DFT results

Crystal, System, Functional, Remark, Result
tetragonal (P42/nmc) Hf0.5Zr0.5O2 with Ti on 6.25% of the cation sites, "clamped to the polar phase's (001) plane at 0% biaxial strain, in its own lowest orientation, one quasi-random Hf15Zr15Ti2O64 cell", r2SCAN+rVV10, "this method missed its lab check; the tetragonal cell is distorted, and is tetragonal only on average", "mean static permittivity (at fixed strain) 53.1; static permittivity normal to the film (at fixed strain, with its fourfold axis in the film's plane) 79.0; lowest principal static permittivity (at fixed strain) 18.1; middle principal static permittivity (at fixed strain) 59.6; highest principal static permittivity (at fixed strain) 81.5"
polar orthorhombic (Pca21) ZrO2 with Gd on 18.8% of the cation sites and compensating vacancies on 4.69% of the O sites, "stress-free, one quasi-random Zr26Gd6O61 cell", r²SCAN, the polar phase is strongly distorted; a more distorted form of the stress-free polar phase is lower, mean static permittivity (at fixed strain) 28.5; static permittivity along the long axis a (at fixed strain) 24.4; static permittivity along b (at fixed strain) 27.5; static permittivity along the polar axis c (at fixed strain) 33.8
rutile-phase TiO₂ doped substitutionally with 1 La in place of Ti and interstitially with 1 H per 8 formula units, "lowest arrangement found, stress-free, space group P1, the ideal rutile cell's axes a ≤ b, single domain at 0 K and fixed strain", r2SCAN+rVV10 with PBEsol's Born charges and ε∞, this method missed its lab check; the rutile cell is partly reconstructed; undoped rutile TiO2 comes out much too soft, mean static permittivity 40.2; static permittivity along a 33.0; static permittivity along b 33.4; static permittivity along c 54.2
"La,Al-codoped m-Hf₀.₅Zr₀.₅O₂ (P21/c), 6.25% La and 6.25% Al per cation site, compensating V_O on 3.12% of O sites", "stress-free, one quasi-random Hf14Zr14La2Al2O62 cell", LDA, -, mean static permittivity (at fixed strain) 20.0; lowest principal static permittivity (at fixed strain) 17.2; middle principal static permittivity (at fixed strain) 20.5; highest principal static permittivity (at fixed strain) 22.2
NaCl-type SrO–BaO superlattice with (111) orientation, "2 and 1 cation planes in turn, stress-free, space group P-3m1, pseudocubic axes a ≤ b ≤ c, single domain at 0 K and fixed strain", PBEsol, not checked against measurements, mean static permittivity 29.7; static permittivity normal to the layers 28.2; static permittivity along a 29.7; static permittivity along b 29.7; static permittivity along c 29.7
"HfO₂ in the tetragonal P42/nmc structure with Gd replacing 6.25% of the cations, charge-balanced by vacancies on 1.56% of the O sites", "clamped to the polar phase's (111) plane at +1% biaxial strain, in its own lowest orientation, one quasi-random Hf30Gd2O63 cell", r²SCAN, "the same calculation in r2SCAN+rVV10 missed its lab check; the tetragonal cell is distorted, and is tetragonal only on average", "mean static permittivity (at fixed strain) 30.2; static permittivity normal to the film (at fixed strain, with its fourfold axis at about 55° to the film's normal) 28.3; lowest principal static permittivity (at fixed strain) 19.6; middle principal static permittivity (at fixed strain) 32.8; highest principal static permittivity (at fixed strain) 38.0"
monoclinic ZrO₂ (P21/c), "clamped to the polar phase's (101) plane at +1% biaxial strain, in its own lowest orientation", r2SCAN+rVV10, not checked against measurements, "mean static permittivity (at fixed strain) 23.5; static permittivity normal to the film (at fixed strain, with its long axis in the film's plane and its twofold axis at about 45° to the film's normal) 23.3; mean optical permittivity 5.06; lowest principal static permittivity (at fixed strain) 20.2; middle principal static permittivity (at fixed strain) 23.2; highest principal static permittivity (at fixed strain) 26.9"
polar orthorhombic (Pca21) HfO₂ with Y on 12.5% of the cation sites and Ta on 12.5% of the cation sites, "stress-free, one quasi-random Hf24Y4Ta4O64 cell", HSE06, -, mean static permittivity (at fixed strain) 22.6; static permittivity along the long axis a (at fixed strain) 19.6; static permittivity along b (at fixed strain) 24.7; static permittivity along the polar axis c (at fixed strain) 23.5
Al-doped monoclinic Hf₀.₅Zr₀.₅O₂ (P21/c) with Al on 6.25% of cation sites and charge-compensating vacancies on 1.56% of O sites, "clamped to the polar phase's (111) plane at +2% biaxial strain, in its own lowest orientation, one quasi-random Hf15Zr15Al2O63 cell", r²SCAN, not checked against measurements, "mean static permittivity (at fixed strain) 22.1; static permittivity normal to the film (at fixed strain, with its long axis at about 55° to the film's normal, its twofold axis at about 55° to the film's normal and the normal within its obtuse angle) 19.7; mean optical permittivity 4.73; lowest principal static permittivity (at fixed strain) 17.3; middle principal static permittivity (at fixed strain) 20.8; highest principal static permittivity (at fixed strain) 28.2"
polar orthorhombic (Pca21) HfO2 with Zr on 25% of the cation sites, "stress-free, one quasi-random Hf24Zr8O64 cell", LDA, -, mean static permittivity (at fixed strain) 21.9; static permittivity along the long axis a (at fixed strain) 19.5; static permittivity along b (at fixed strain) 24.3; static permittivity along the polar axis c (at fixed strain) 21.9
"Pca2₁ ZrO₂ with 9.38% Pb on cation sites, compensated by vacancies on 4.69% of O sites", "stress-free, one quasi-random Zr29Pb3O61 cell", HSE06, -, mean static permittivity (at fixed strain) 28.9; static permittivity along the long axis a (at fixed strain) 23.6; static permittivity along b (at fixed strain) 27.4; static permittivity along the polar axis c (at fixed strain) 35.7
Ca-doped monoclinic HfO₂ (P21/c) with Ca on 3.12% of cation sites and charge-compensating vacancies on 1.56% of O sites, "clamped to the polar phase's (001) plane at -3% biaxial strain, in its own lowest orientation, one quasi-random Hf31CaO63 cell", PBEsol, not checked against measurements, "mean static permittivity (at fixed strain) 17.0; static permittivity normal to the film (at fixed strain, with its long axis along the film's normal and its twofold axis in the film's plane) 14.9; mean optical permittivity 4.95; lowest principal static permittivity (at fixed strain) 14.5; middle principal static permittivity (at fixed strain) 17.8; highest principal static permittivity (at fixed strain) 18.7"
In-substituted anatase TiO₂ with 2 In on the Ti sublattice and 1 vacancy on the O sublattice per 24 f.u., "lowest arrangement found, stress-free, space group Pmm2, the ideal anatase cell's axes a ≤ b, single domain at 0 K and fixed strain", r2SCAN+rVV10 with PBEsol's Born charges and ε∞, this method missed its lab check, mean static permittivity 49.8; static permittivity along a 75.4; static permittivity along b 49.7; static permittivity along c 24.2
"Pca2₁ Hf₀.₅Zr₀.₅O₂ with 12.5% La on cation sites, compensated by vacancies on 3.12% of O sites", "stress-free, one quasi-random Hf14Zr14La4O62 cell", PBEsol, -, mean static permittivity (at fixed strain) 27.9; static permittivity along the long axis a (at fixed strain) 24.1; static permittivity along b (at fixed strain) 27.6; static permittivity along the polar axis c (at fixed strain) 32.0
"Pca2₁ ZrO₂ with 6.25% Gd on cation sites, compensated by vacancies on 1.56% of O sites", "(111) film at +1% biaxial strain, one quasi-random Zr30Gd2O63 cell", PBEsol, not checked against measurements, mean static permittivity (at fixed strain) 29.4; static permittivity normal to the film (at fixed strain) 28.3; mean optical permittivity 5.42; static permittivity along the long axis a (at fixed strain) 23.3; static permittivity along b (at fixed strain) 30.4; static permittivity along the polar axis c (at fixed strain) 34.5
polar orthorhombic (Pca21) HfO₂ with Al on 3.12% of the cation sites and Nb on 3.12% of the cation sites, "stress-free, one quasi-random Hf30AlNbO64 cell", HSE06, -, mean static permittivity (at fixed strain) 21.9; static permittivity along the long axis a (at fixed strain) 18.8; static permittivity along b (at fixed strain) 23.8; static permittivity along the polar axis c (at fixed strain) 23.0